First-principles data

formula & case & functional & remark & result \\
\hline
(CH$_3$)$_3$CNH$_2$* dissociation to (CH$_3$)$_3$CNH* + H* over Al-precovered, Al-terminated Al$_3$Ta(110) (17.2 adatoms/nm²) & A = 1.4 nm² & harmonic transition-state theory on RPBE//rev-vdW-DF2 & - & log₁₀ of the forward rate constant k$_f$ (s⁻¹) at 200 °C 2.3; log₁₀ of the forward rate constant k$_f$ (s⁻¹) at 300 °C 4.2; log₁₀ of the forward rate constant k$_f$ (s⁻¹) at 400 °C 5.6; 300 °C reverse rate constant per site at unit coverages, log10(k/s⁻¹) 2.5; base-10 logarithm of the reactive sticking coefficient at 300 °C -11.2 \\
elementary step CCHCH$_2$CCCHCHC* → CCH$_2$CHC* + CCHCHC* on Rh(211) at an O precoverage of 5.6 nm⁻² & A = 1.07 nm² & harmonic transition-state theory on r²SCAN+rVV10//rev-vdW-DF2 & the same calculation in rev-vdW-DF2 missed its lab check on clean surfaces' barriers; the surface itself rearranges; the layer rearranges into a higher form than its reference, and a lower one may exist; the barrier may be too high, as the path starts above the reactants' lowest state; the saddle has no imaginary mode on a rigid slab; the search may have missed a lower arrangement of the layer; the slab's lower magnetic state isn't used & log₁₀ of the forward rate constant k$_f$ (s⁻¹) at 200 °C -3.1; log₁₀ of the forward rate constant k$_f$ (s⁻¹) at 300 °C -0.2; log₁₀ of the forward rate constant k$_f$ (s⁻¹) at 400 °C 1.8 \\
SiBr$_3$_ads → SiBr$_2$_ads + Br_ads on silicon-terminated Mo$_5$Si$_3$(110) & - & harmonic transition-state theory on optB88-vdW//rev-vdW-DF2 & the same calculation in rev-vdW-DF2 missed its lab check on barriers; further bonds break past the saddle & log₁₀ of the forward rate constant k$_f$ (s⁻¹) at 200 °C 11.1; log₁₀ of the forward rate constant k$_f$ (s⁻¹) at 300 °C 11.4; log₁₀ of the forward rate constant k$_f$ (s⁻¹) at 400 °C 11.6; 300 °C reverse rate constant per site at unit coverages, log10(k/s⁻¹) 2.3 \\
the reaction Ni(EtCp)2* → Ni(cyclo[C(CHCH3)CHCHCHCH])(EtCp)* + H* on Al/Ni-terminated NiAl(110) precovered with 7.3 CH3 per nm² & 1.64 nm² cell & harmonic transition-state theory on optB88-vdW//rev-vdW-DF2 & the same calculation in rev-vdW-DF2 missed its lab check on clean surfaces' barriers; may be too fast, as any rise to the separated fragments isn't counted & log₁₀ of the forward rate constant k$_f$ (s⁻¹) at 200 °C 2.2; log₁₀ of the forward rate constant k$_f$ (s⁻¹) at 300 °C 4.0; log₁₀ of the forward rate constant k$_f$ (s⁻¹) at 400 °C 5.3; log10 of the reactive sticking probability at 300 °C, assuming no blocking by the layer -6.9 \\
reaction Mo((CH3)3CN)2(N(CH3)2)2* → Mo(CH3C(CH2)(CH3)N)((CH3)3CN)(N(CH3)2)2* + H* on Mo(110) precovered with 2.3 (CH3)3CN per nm² & A = 1.75 nm² & harmonic transition-state theory on optB88-vdW//rev-vdW-DF2 & the same calculation in rev-vdW-DF2 missed its lab check on clean surfaces' barriers; may be too fast, as any rise to the separated fragments isn't counted & log₁₀ of the forward rate constant k$_f$ (s⁻¹) at 200 °C 5.9; log₁₀ of the forward rate constant k$_f$ (s⁻¹) at 300 °C 7.2; log₁₀ of the forward rate constant k$_f$ (s⁻¹) at 400 °C 8.1 \\
TiSi$_2$(131) surface step SiI$_3$OCH(CH$_3$)$_2$(ad) → SiI$_2$OCH(CH$_3$)$_2$(ad) + I(ad) (Strukturbericht C54, Si/Ti-terminated, cell edges a < b < c) & - & harmonic transition-state theory on RPBE//rev-vdW-DF2 & an adsorbate has partly split; it probably has a faster way to split & log₁₀ of the forward rate constant k$_f$ (s⁻¹) at 200 °C 12.1; log₁₀ of the forward rate constant k$_f$ (s⁻¹) at 300 °C 12.1; log₁₀ of the forward rate constant k$_f$ (s⁻¹) at 400 °C 12.1 \\
the reaction H2* → 2 H* on Ir(111) precovered with 2.9 PF3 per nm² & 1.03 nm² cell & harmonic transition-state theory on rev-vdW-DF2 & this method missed its lab check on clean surfaces' barriers; a stray imaginary mode, so a lower structure may lie near; the saddle is mainly another motion than the bond's breaking & log₁₀ of the forward rate constant k$_f$ (s⁻¹) at 200 °C 10.7; log₁₀ of the forward rate constant k$_f$ (s⁻¹) at 300 °C 10.9; log₁₀ of the forward rate constant k$_f$ (s⁻¹) at 400 °C 11.1; 300 °C reverse rate constant per site at unit coverages, log10(k/s⁻¹) 6.2; log10 of the reactive sticking probability at 300 °C, assuming no blocking by the layer -0.6 \\
CH$_3$N* → CH$_3$* + N*, Al/Cu-terminated θ-CuAl$_2$(101) & - & harmonic transition-state theory on rev-vdW-DF2 & this method missed its lab check on barriers & log₁₀ of the forward rate constant k$_f$ (s⁻¹) at 200 °C -6.1; log₁₀ of the forward rate constant k$_f$ (s⁻¹) at 300 °C -2.6; log₁₀ of the forward rate constant k$_f$ (s⁻¹) at 400 °C -0.2 \\